Simulation summary

4H-silicon carbide, chromium interstitial migration, path: the lowest for long-range travel within one plane, charge +1 by PBEsol (remark: a change of spin could lower the barrier; the supercell may bias an open shell's anisotropy; not checked against measurements) => strain derivative of the migration barrier for biaxial strain in the (001) plane (tensile positive) 20 meV/%, minimum strain derivative of the migration barrier over orientations, uniaxial stress along [100] (tensile strain positive) -71 meV/%, maximum strain derivative of the migration barrier over orientations, uniaxial stress along [100] (tensile strain positive) 57 meV/%
amorphous indium gallium oxide with an atomic In:Ga ratio of 1:1, In atom (neighbours O at 2.12, 2.15, 2.19, 2.20 and 2.39 Å; H at 1.80 Å; nearest metal In at 3.27 Å; 1.8 Å from the defect) at interstitial H (charge -1; as H on metal; nearest metals In at 1.8 Å, In at 2.1 Å, In at 3.1 Å, Ga at 3.3 Å and Ga at 3.3 Å) by LAK ΔSCF on r2SCAN geometries (remark: not checked against measurements; a learned potential made the glass; usually not the lowest form at this charge; includes a lasting rearrangement of the glass; without the cell's charged background, about 0.2 eV higher per unit of positive charge) => In 3d XPS binding energy shift vs. the mean over In atoms in the defect-free film -0.37 eV
RhCl(CO)₂ on NH-precovered Rh(211) (7.5 NH/nm²), slab cell with a surface area of 1.07 nm² by RPBE//rev-vdW-DF2 (remark: the same calculation in rev-vdW-DF2 missed its lab check on clean surfaces; the layer rearranges into a higher form than its reference, and a lower one may exist; an adsorbed state may be short-lived) => adsorption energy, with more negative values meaning stronger binding -1.37 eV
Si0.5Ge0.5(100)-(2×1), with one F on each dimer atom, etch step H(g) → H (on the site's neighbour Si), with the surface's Ge-Si parted (the first reaction of H• near the Si-Si back bond of (*GeF)(*Si)2SiF), near the site: one Si that starts bonded to Si at 2.35, Ge at 2.40, Ge at 2.40 and Ge at 2.40 Å, 1.22 nm² cell by r2SCAN+rVV10 (remark: one random arrangement of the alloy) => length of the new silicon–hydrogen bond in the reaction product 1.51 Å
aluminum nitride (AlN), calcium incorporated on the aluminum sublattice next to hafnium incorporated on the aluminum sublattice (Ca_Al–Hf_Al), charge +1, spin 1/2, about C1 symmetry, nucleus: Al with 4 N at 1.85 to 1.90 Å, 1.9 Å from the atom with the most spin, the higher in isotropic coupling's size of 2 such by r2SCAN on HSE06 geometries => ²⁷Al CQ 5.81 MHz, spin-up minus spin-down electron count in the atom's Voronoi cell -0.006 electrons
a free-standing (001) film of 6 cation layers cut from monoclinic (P21/c) HfO2, 2×1 cell, bare, doped with 1 Ba for Hf and 1 O vacancy per 53 Å² cell, dopants in the second cation layer by LDA on r2SCAN+rVV10 geometries (remark: the same calculation in r2SCAN+rVV10 missed its lab check) => E_seg for Ba from the film centre, negative if favourable -1.432 eV per Ba
W_Ga + F near the interface of amorphous HfO₂ on amorphous InGaZnO₄, 2.8 Å into the a-InGaZnO₄ from interface 1 by HISS (remark: one site in one model; a lower state of another sort isn't counted; its depth differs with its charge; not checked against measurements) => E_reaction (passivation, F₂ reservoir) at EF = E_midgap of amorphous InGaZnO₄, negative for exothermic -2.24 eV, defect passivation energy using HF precursor, 1/2 H₂ released, mid-gap Fermi level of amorphous InGaZnO₄ (negative = energy released) 0.80 eV
Cl on O's site in amorphous Ga-Zn oxide (Ga:Zn = 1:1), at an O site originally bonded to Ga at 1.86 Å, Ga at 1.87 Å, Zn at 1.93 Å, Fermi level at the conduction band minimum, against ½Cl2 and ½O2 by DD-PBE0 (remark: a learned potential made the glass; not checked against measurements; one site in one model; the ion has left its site, so it's more like an interstitial near a neutral vacancy) => formation energy in charge state -1 1.97 eV
a-In–Ga–Zn–O with cation ratio In:Ga:Zn = 2:1:1, O atom (bonded to 3 In and 1 Ga; 2.65 Å from the defect) at an O vacancy holding two H (charge +2; as one H on metal and a hydroxyl; the missing O was bonded to 1 In, 2 Ga and 1 Zn; nearest metals Ga at 1.7 Å, Zn at 2.0 Å, In at 2.2 Å, Ga at 2.9 Å and In at 3.8 Å) by r2SCAN (remark: not checked against measurements; a learned potential made the glass; without the cell's charged background, about 0.2 eV higher per unit of positive charge; with the core hole its sign may differ) => initial-state contribution to the O 1s binding energy shift from the average over O atoms in the defect-free film 1.15 eV, O 1s BE shift (initial state only, same atom, defective minus pristine) 0.07 eV
hafnon (hafnium silicate), rhenium incorporated on the hafnium sublattice (Re_Hf) by HSE06 (remark: spin-orbit coupling matters here, and is left out; less sure for a partly filled d or f shell; the carriers may be the host's own; a charge may not be stable; the host's gap may be too narrow) => (-3/-2) thermodynamic transition level above the valence band edge 6.77 eV, (-3/-2) thermodynamic transition level below the conduction band edge 0.48 eV
AlSb (F-43m) with Cd replacing 3.12% of the Al atoms (5.4×10²⁰ cm⁻³), ordered doping with neutral centers, lattice parameters constrained to undoped r2SCAN+rVV10 values, excluding spin-orbit coupling by HSE06 on r2SCAN geometries (remark: this method missed its lab check) => theoretical change in Eg on adding as many holes to the undoped host in jellium 0.001 eV, hole optical effective mass (undoped host, same hole concentration, jellium background) 0.412 m0, unscreened plasma energy of the undoped host at the same hole concentration with a jellium background 1.34 eV
(111) face of bare nickel, ordered monolayer of the phosphonic acid C12H24F3O3P (R-PO(OH)2 → RPO3H* + ½ H2, R = 12,12,12-trifluorododecyl), 4.81 × 10¹⁴ molecules/cm², 1 per cell by optB88-vdW on rev-vdW-DF2 geometries (remark: not checked against measurements) => reaction energy per molecule relative to the uncoated surface and gas-phase molecules (negative = favorable) -2.89 eV
C on Si's site with added H near the interface of pseudomorphic Si0.75Ge0.25 on Si(001), depth in Si = 3.4 Å, relative to interface 1 by HISS (remark: one site in one model; not checked against measurements) => Eb(H) at constant q = 0 (vs. free H atom, Eb > 0 means bound) 1.76 eV, Eb vs. free H atom (EF = EV of Si₀.₇₅Ge₀.₂₅, positive when bound) 1.80 eV, binding energy relative to an isolated H atom with the Fermi level at midgap of Si₀.₇₅Ge₀.₂₅ (positive = bound) 1.76 eV, Eb vs. free H atom (EF = Ec of Si₀.₇₅Ge₀.₂₅, > 0 if bound) 1.84 eV
bare TiN(100), C atom (in CO; bonded to O, and to Ti of the surface) of the adsorbed product of the step W(CO)6 → W(CO)5* + CO*, coverage 0.86 per nm² by PBEsol ΔSCF on r2SCAN+rVV10 geometries (remark: its lab check passed, but had no case like this; the program warned about the relaxation's electronic state; the product may have lower forms) => C 1s core-level binding energy relative to EF (calibrated against one experimental peak) 285.95 eV
isolated slab with 8 metal-atom layers built from bulk ferroelectric Pca21 HfO₂ in the (011) orientation, polar axis: c, adsorbed HCl: 1 per face, cell area: 37 Å² by r2SCAN+rVV10 (remark: not checked against measurements; includes the effect of the field from its faces' net charge; the bare film is only metastable; it may have no barrier to the lower form; only metastable) => E_ads per HCl on the clean slab (negative if exothermic) -2.546 eV
first transition state in the aqueous oxidation of the Si-H bond of Si(SiH3)(PH2)(OH)-H (a cluster model of silicon with phosphorus) by peracetic acid, 3 further explicit waters, etchant at 1 mol/L, multistep oxidation; at this point: Si-O forms and H transfer by B3LYP-D4/C-PCM => internuclear distance of the scissile Si–H bond to the leaving group 1.488 Å, magnitude of the imaginary vibrational frequency 380 cm-1, internuclear distance of the nascent Si–O bond 2.157 Å, bond angle between the attacking and departing groups 75 °
bixbyite dysprosia, interstitial silver atom (Agᵢ), under the most favourable growth conditions for the dopant, Δμ_Ag = 0 eV relative to the elemental phase by r2SCAN with HSE06 band edges (remark: a lower state may be missing; the guest may have taken a host atom's site; the guest's 4f shell is frozen; not checked against measurements) => defect formation energy ΔHD,q (q = -1, EF = EV) 9.01 eV
polar orthorhombic (Pca21) Hf0.5Zr0.5O2, (011) film at -2% biaxial strain, one quasi-random Hf16Zr16O64 cell, uniform polarization reversal with the polar and spacer layers swapping roles by r2SCAN+rVV10 (remark: this method missed its lab check; real films switch at far lower fields) => intrinsic coercive field from max. dE/dP along the path, forward switching 13.1 MV/cm, intrinsic coercive field from max. dE/dP along the path, backward switching 13.1 MV/cm
gaseous Hf(iPr)(NMe2)3, name: tris(dimethylamido)(isopropyl)hafnium by B2GP-PLYP-D3(BJ)//ωB97X-D3(BJ) (remark: not checked against measurements) => vertical IP 7.57 eV, adiabatic IE 6.84 eV
wurtzite GaN with Sr on 4.17% of the cation sites and Sn on 4.17% of the cation sites, stress-free, one quasi-random Ga44Sr2Sn2N48 cell by HSE06 on r2SCAN+rVV10 geometries (remark: this method missed its lab check) => theoretical band-gap energy (counting any defect levels) 2.72 eV
an extra Mg atom in amorphous Ru50Ti50, relaxed from the largest voids, mean over sites by RPBE on r2SCAN geometries (remark: not checked against measurements; a learned potential made the glass) => solution energy referenced to bulk Mg 0.65 eV, E_sol(TS) of the lowest-barrier hop, ref. bulk Mg 1.40 eV
rearranged form of bare C54-TiSi₂(001), after adsorbing 7.7 F per nm², 1.57 nm² slab cell by r2SCAN+rVV10 (remark: a rebuilt layer, which a real surface needn't reach; from a provisional projection) => avg. F–Ti ICOHP, added F bonded to 1 Si and 1 Ti -1.69 eV, ICOBI F–Ti bond order averaged over added F with 1 Si and 1 Ti neighbors 0.17, mean F–Si bond ICOHP for added F coordinated by 1 Si and 1 Ti atoms -7.73 eV, mean F-Si bond order ICOBI for added F bonded to 1 Si and 1 Ti 0.57
PH₃ on F-passivated α-Al₂O₃(1-102) with 8.2 terminal and 8.2 bridging F per nm², adsorbed without dissociation, 0.82/nm² by ωB97M-V//r2SCAN+rVV10 (remark: not checked against measurements; the surface is metastable, as it has a lower form; a bond of the surface opens) => Ead (negative values indicate attraction to the surface) -0.61 eV
the reaction SiH2Cl2* → SiH2Cl* + Cl* on Ni/Si-terminated NiSi(111) precovered with 8.6 CO per nm², 1.16 nm² cell by harmonic transition-state theory on optB88-vdW//rev-vdW-DF2 (remark: the same calculation in rev-vdW-DF2 missed its lab check on clean surfaces' barriers; the barrier may be too high, as the path starts above the reactants' lowest state; the layer rearranges into a higher form than its reference, and a lower one may exist) => log₁₀ of the reaction probability per gas-surface collision at 300 °C, without blocking by the layer -28.6
diamond cubic Si in Fd-3m, Ga on Si's site next to In on Si's site, net spin 0 μB at charge 0 and 1 μB at charge -1 by HSE06 + one-dimensional multiphonon theory (remark: from an extrapolated curve; such values missed their lab check badly, and real capture can be far faster) => electron capture cross section by direct multiphonon emission at 300 K for the defect in charge state 0 1.4e-16 cm², electron capture cross section by direct multiphonon emission at 150 K for the defect in charge state 0 6.1e-17 cm², electron capture cross section by direct multiphonon emission at 450 K for the defect in charge state 0 1.7e-16 cm², nonradiative electron capture coefficient at 300 K, direct multiphonon emission, for a center initially in charge state 0 2.8e-09 cm³/s, Ea of the electron capture cross section around 300 K, defect initially in charge state 0 0.02 eV
fluorinated wurtzite ZnO(0001), with 5.6 bridging F per nm², recoil ejection of Zn from the surface, Zn given momentum along the outward surface normal, 3 Zn-O and 2 Zn-F bonds to the rest of the surface, Δz = 1.10 Å below the highest atom, 1.08 nm² cell, 0 K by RPBE on r2SCAN geometries (remark: not checked against measurements) => E_removal (neutral Zn to infinite separation, unrelaxed) 6.30 eV
NiAl in Pm-3m, cubic, aluminum-site bismuth, element-rich limits at μ_i = μ_i(pure element) or where a vacancy formation energy reaches zero, other compounds neglected by r2SCAN (remark: not checked against measurements) => solution energy of Bi under Ni-rich conditions, relative to bulk Bi 2.43 eV, solution energy of Bi under Al-rich conditions, relative to bulk Bi 3.49 eV
a-In–Ga–Zn–O with cation ratio In:Ga:Zn = 1:1:2, Zn atom (bonded to 4 O; 3.94 Å from the defect) at interstitial H (charge -1; as a hydroxyl; nearest metals Zn at 2.5 Å, Zn at 2.5 Å, Zn at 2.7 Å, Ga at 2.8 Å and In at 3.1 Å) by HSE06 on r2SCAN geometries (remark: such values missed their lab check; a learned potential made the glass; it may ionize in a larger cell; metals trap two of the electrons, and in HSE06 such forms are almost never as stable as charge +1; includes a lasting rearrangement of the glass) => ⁶⁷Zn C_Q -20.4 MHz
(101) surface of α-cristobalite SiO₂ with 4.9 Q³ silanols per nm², reaction Ga-O-H* + Ti(OMe)4 → Ga-O-Ti(OMe)3* + MeOH (next cycle's ligand exchange; following O-H* + GaMe3 → O-GaMe2* + CH4 and then O-GaMe2* + H2O → O-GaMe(OH)* + CH4 and then O-GaMe(OH)* + H2O → O-Ga(OH)2* + CH4; the grafted Ga is bonded to one O and one OH of the surface), A_cell = 1.63 nm² by r2SCAN+rVV10 (remark: this method missed its lab check on barriers; other bonds change too; the reference surface relaxed to a lower form; the starting fragment isn't quite the equation's) => energy barrier relative to the adsorbed reactants 0.44 eV, overall energy barrier including desorption (largest rise from any state to a subsequent one) 1.55 eV
the gas-phase protolysis Mo(CH3O)Cl4 + CH3OH → Mo(CH3O)2Cl3 + HCl by PW6B95-D3(BJ)//ωB97X-D3(BJ) (remark: the same calculation in ωB97M-V missed its lab check on transition metals' reaction enthalpies) => enthalpy change of the reaction at 298 K -22.4 kJ/mol
Tl-substituted Si₃Ge (P-4m2, 6.25% of Ge atoms replaced, dopant density 7.5×10²⁰ cm⁻³), ordered alloy, neutral dopants in a periodic supercell, undoped r2SCAN lattice parameters, without SOC by r2SCAN (remark: the same calculation in HSE06 missed its lab check) => optical effective mass of the undoped host at the same hole concentration in the rigid-band approximation 0.344 m0, ħω_p (unscreened, undoped host in the RBA, equal hole density) 1.74 eV
amorphous indium gallium oxide with an atomic In:Ga ratio of 1:5, O atom (neighbours Ga at 1.88 Å (which has 4 O), Ga at 2.08 Å (6 O), In at 2.25 Å (6 O), In at 2.40 Å (6 O)), quenched sample no. 2, free of defects, convolved with a 1 eV broadening function, energies calibrated on the observed peak of ZnO by r2SCAN with a full core hole (remark: not checked against measurements; a learned potential made the glass) => O K-edge XANES peak height (absolute cross section, peak 1 of 4) 1.33 Mb, peak absorption cross section at the oxygen K edge (2nd peak out of 4) 0.64 Mb, O K-edge absorption cross section at the 3rd of 4 peaks 0.68 Mb, O K-edge absorption cross section at the 4th of 4 peaks 0.66 Mb